- gaseous MoOF3, name: trifluorooxomolybdenum: B2GP-PLYP-D3(BJ)//ωB97X-D3(BJ) (remark: not checked against measurements) VIE 9.46 eV, adiabatic ionization potential 8.94 eV, VEA 1.26 eV, electron affinity E(optimized neutral) − E(optimized anion) 2.20 eV, vertical electron detachment energy of the anion 2.89 eV
- gaseous LaI3, name: lanthanum triiodide: PBE0-D3(BJ)//ωB97X-D3(BJ) VIE 9.08 eV
- gaseous LiF, name: lithium fluoride: r2SCAN-D4//ωB97X-D3(BJ) (remark: not checked against measurements) VIE 11.47 eV, adiabatic ionization potential 10.88 eV, VEA 0.37 eV, vertical electron detachment energy of the anion 0.41 eV
- gaseous GaH3(NHMe2), name: (dimethylamine)trihydridogallium: CCSD(T)//ωB97X-D3(BJ) (remark: not checked against measurements) VIE 9.87 eV, AIE (cation is a loosely bound fragment complex) 8.23 eV
- gaseous Mo(OH)4, name: tetrahydroxomolybdenum: CCSD(T)//ωB97X-D3(BJ) (remark: not checked against measurements) VIE 7.89 eV, adiabatic ionization potential 7.08 eV
- gaseous BOI, name: iodooxoboron: r2SCAN-D4//ωB97X-D3(BJ) (remark: not checked against measurements) VIE 10.80 eV, adiabatic ionization potential 10.79 eV, electron affinity E(optimized neutral) − E(optimized anion) 0.90 eV, vertical electron detachment energy of the anion 2.47 eV
- gaseous n-C3F7I, name: heptafluoro-1-iodopropane: PBE0-D3(BJ)//ωB97X-D3(BJ) VIE 10.30 eV, adiabatic ionization potential 9.97 eV
- gaseous Ag(OH), name: hydroxosilver: CCSD(T)//ωB97X-D3(BJ) (remark: not checked against measurements) VIE 9.25 eV, adiabatic ionization potential 8.99 eV, VEA 1.08 eV, electron affinity E(optimized neutral) − E(optimized anion) 1.15 eV, vertical electron detachment energy of the anion 1.23 eV
- gaseous Mn(O2CH), name: (formato)manganese: CCSD(T)//ωB97X-D3(BJ) (remark: not checked against measurements) VIE 7.57 eV, adiabatic ionization potential 7.31 eV, VEA 0.83 eV, electron affinity E(optimized neutral) − E(optimized anion) 0.89 eV, vertical electron detachment energy of the anion 1.30 eV
- gaseous TiCpH2, name: (cyclopentadienyl)dihydridotitanium: r2SCAN-D4//ωB97X-D3(BJ) (remark: not checked against measurements) VIE 7.33 eV, adiabatic ionization energy (AIE) including structural rearrangement of the cation 6.32 eV, VEA 0.75 eV, electron affinity E(optimized neutral) − E(optimized anion) 0.98 eV, vertical electron detachment energy of the anion 1.15 eV
- gaseous TiCp2Cl2, name: dichlorobis(cyclopentadienyl)titanium: B2GP-PLYP-D3(BJ)//ωB97X-D3(BJ) (remark: not checked against measurements) VIE 8.37 eV, adiabatic ionization potential 8.18 eV, VEA 1.01 eV, electron affinity E(optimized neutral) − E(optimized anion) 1.44 eV, vertical electron detachment energy of the anion 1.58 eV
- gaseous LuBr, name: lutetium monobromide: PBE0-D3(BJ)//ωB97X-D3(BJ) (remark: not checked against measurements) VIE 6.96 eV, adiabatic ionization potential 6.91 eV